Computed values

- BaCu₈Mg₂V₆O₂₆ (Pm, monoclinic): r²SCAN cell volume per atom 12.3 Å³ per atom
- AsP (P2/m): r²SCAN+rVV10 cell volume per atom 22.0 Å³ per atom
- Ta6Ni16Si7 (Fm-3m): r²SCAN cell volume per atom 11.9 Å³ per atom
- SrAg₆Ga₂ (P4/mmm, tetragonal): r²SCAN cell volume per atom 19.8 Å³ per atom
- Ni2Ru2Rh7 (P-1): r²SCAN cell volume per atom 13.2 Å³ per atom
- TlFe2Se2 (Cmcm): r²SCAN cell volume per atom 21.8 Å³ per atom
- C₁₂H₁₂N₈NiO (P1̄, triclinic): r²SCAN+rVV10 cell volume per atom 10.4 Å³ per atom
- K₃MnPu₂S₆ (C2/m, monoclinic): r²SCAN+rVV10 cell volume per atom 25.0 Å³ per atom
- KFe₄(PO₄)₃ (P2₁/c, monoclinic): r²SCAN+U cell volume per atom 12.8 Å³ per atom
- MgAu₂Al₂ (Pmmn, orthorhombic): r²SCAN cell volume per atom 18.0 Å³ per atom
- SrZnIn (Pnma): r²SCAN cell volume per atom 26.5 Å³ per atom
- Na₂Au₃Si₂ (C2/m, monoclinic): r²SCAN cell volume per atom 19.4 Å³ per atom